Ag2BeGeS4 (I-4)
functional: r²SCAN
volume: 19.8 Å³/atom

NiPd3 (P4/mmm), (100) surface, ending in half a plane of Pd over NiPd
functional: r²SCAN
tensile surface stress averaged over directions: 1.1 N/m

2H-WS2, substitutional chlorine impurity at the sulfur site
functional: HSE06
transition level above valence band (+1/0): 1.11 eV
transition level below conduction band (+1/0): 0.48 eV

monoclinic FeNbO4 (P2/c), (011) surface, ending in O over Fe, from the bulk band edges
functional: HSE06
ionization energy: 7.48 eV

CaBa3Si2 (Ibam, orthorhombic), substitutional lanthanum impurity at the calcium site
functional: r2SCAN with HSE06 band edges
remark: further charges may be stable
transition level above valence band (+1/0): 0.34 eV
transition level below conduction band (+1/0): 0.00 eV

AlPtTe4 (C2/m, monoclinic)
functional: r2SCAN+rVV10
layer work function: 5.27 eV
layer thickness between outermost nuclei: 3.30 Å
layer spacing in the crystal: 5.60 Å
shortest contact between layers: 3.49 Å

Fe4Zr4Si7 (I4/mmm, tetragonal), (210) surface, ZrSi2 termination above Si
functional: r²SCAN
outer atoms move out from slab middle (Zr): -0.21 Å

ZnCd2MgO4 (Imma, orthorhombic), cadmium vacancy, site 4a at 0 0 0
functional: r2SCAN with HSE06 band edges
transition level above valence band (-1/-2): 0.55 eV
transition level below conduction band (-1/-2): 1.37 eV

PbAl2O4 (Ama2), (120) surface, ending in half a plane of O over O and Al, from the bulk band edges
functional: HSE06
electron affinity: 2.21 eV

NiB4O7 (Cmcm, orthorhombic), (100) surface, O termination above B, from the bulk band edges
functional: r2SCAN+U
ionization energy: 9.81 eV

WSe2, Si migration by the interstitial mechanism, bulk 2H, charge +2
functional: RPA+ on r2SCAN's orbitals
remark: this method missed its lab check
migration barrier (within the (0 0 1) plane): 1.13 eV

CuLaS2 (P21/c, monoclinic), substitutional phosphorus impurity at the sulfur site, site 4e at 0.42 0.12 0.72, in the growth that favours it most
functional: r2SCAN with HSE06 band edges
formation energy with Fermi level at valence band top (charge -1): 2.06 eV